O-O dimer formed by self-trapped holes (peroxide, defect charge +2) in an amorphous oxide with cation ratio In:Ga:Zn = 4:1:1 | DD-PBE0 (remark: a learned potential made the glass; not checked against measurements, and a related check on crystals missed) | standard deviation over sites at the top of the valence band of the transition level (+2/0): 0.08 eV | standard deviation over sites at the top of the valence band of the transition level above valence band (+2/0): 0.09 eV
+2 charged peroxide defect (self-trapped holes) in melt-quenched amorphous InGaZnO4 (3 K/ps) | DD-PBE0 (remark: a learned potential made the glass; not checked against measurements, and a related check on crystals missed) | standard deviation over sites at the top of the valence band of the transition level (+2/0): 0.16 eV | standard deviation over sites at the top of the valence band of the transition level above valence band (+2/0): 0.13 eV
peroxo defect of charge +2 arising from hole self-trapping in noncrystalline In-Ga oxide (In:Ga molar ratio 1:1) | HSE06 hybrid DFT (remark: a learned potential made the glass; not checked against measurements, and a related check on crystals missed) | standard deviation over sites at the top of the valence band of the transition level (+2/0): 0.26 eV | standard deviation over sites at the top of the valence band of the transition level above valence band (+2/0): 0.20 eV
O-O dimer formed by self-trapped holes (peroxide, defect charge +2) in an amorphous oxide with cation ratio In:Ga:Zn = 3:1:2 | r2SCAN meta-GGA (remark: a learned potential made the glass; not checked against measurements, and a related check on crystals missed) | standard deviation over sites at the top of the valence band of the transition level (+2/0): 0.16 eV | standard deviation over sites at the top of the valence band of the transition level above valence band (+2/0): 0.11 eV
self-trapped holes (a peroxide at charge +2) in amorphous In-Ga-Zn oxide (In:Ga:Zn = 2:3:1) | HSE06 hybrid DFT (remark: a learned potential made the glass; not checked against measurements, and a related check on crystals missed) | standard deviation over sites at the top of the valence band of the transition level (+2/0): 0.21 eV | standard deviation over sites at the top of the valence band of the transition level above valence band (+2/0): 0.23 eV